A nitrogen-for-carbon substitution (N(C)) (site 2 of 2) in W4C3 in No. 139 (1 in 15) was studied in DFT-r2SCAN, where its lattice constant a equals 4.315 Å, its lattice constant c equals 8.478 Å, its mean distance from the doped site to its 6 nearest neighbours equals 2.218 Å and its change in volume per atom equals -0.128 %. BaUTe4 in No. 12 was studied in HISS, where its calculated band gap equals 0.0 eV. Within WC, the (110) surface plane of Au4GeBi2 in No. 11 (9.0 Å film) is found to have a work function of 4.2 eV. A sheet of MoReS4 in Pm (1 layer) was studied in HSE06+D3(BJ), where its ionization potential equals 5.2 eV. Within DFT-HSE06, a magnesium-for-germanium substitution (Mg(Ge)) in chalcopyrite CdGeAs2 (1 in 8) (remark: doubtful: it includes the strain energy of another functional's geometry) is found to have a substitution energy of 0.8 eV. The (100) surface plane of CaRhP in No. 109 (8.2 Å film) was studied in DFT-PBEsol, where its density of states within about 0.2 eV of the Fermi level equals 0.513 states/eV per atom. The (110) surface of CrMn2C in Cmcm (10.1 Å film) was studied in DFT-r2SCAN (remark: doubtful), where its calculated band gap equals 0.0 eV. Sb substituting for Ge (site 1 of 3) in SrGe2O5 in P-1 (1 in 8) was studied in DFT-r2SCAN, where its calculated widest gap near the Fermi level equals 2.522 eV and its calculated gap between filled and empty levels equals 0.000 eV. Within DFT-PBEsol, RuIr2NiAl4 in No. 99 is found to have a lowest optical phonon at the zone centre (negative if imaginary) of 86.54 cm⁻¹. Ti4RhBi2 in No. 15 was studied in DFT-r2SCAN (remark: doubtful: the average over energy may be far from the value at the Fermi level itself, and can even change the other way), where its density of states within about 0.4 eV of the Fermi level equals 0.917 states/eV per atom. Within DFT-HSE06, Ir2Co3 in I4/mmm is found to have a density of states within about 0.2 eV of the Fermi level of 0.419 states/eV per atom, a spin polarisation near the Fermi level of -2.48 % and a largest spin moment on one atom of 2.173 μB. The (001) surface plane of Ti2Ge in No. 139 (21.4 Å film) was studied in HISS (remark: doubtful: it includes the strain energy of another functional's geometry), where its surface energy equals 1.7 J/m².